crystal  case  method  remark  quadrupole coupling C_Q of ¹⁷O [MHz]  field-gradient asymmetry η
a-InGaZnO4 obtained at a quenching rate of 270 K ps⁻¹  O atom (neighbours Ga at 1.87 Å (which has 4 O), Ga at 1.94 Å (5 O), Zn at 1.99 Å (6 O), Ga at 2.17 Å (4 O); 2.43 Å from the defect) at interstitial H (charge -1; as H on metal; nearest metals Ga at 1.6 Å, Ga at 2.2 Å, In at 2.2 Å, Ga at 2.8 Å and Zn at 3.0 Å)  r2SCAN meta-GGA  such values missed their lab check; a learned potential made the glass; usually not the lowest form at this charge  -3.22  0.82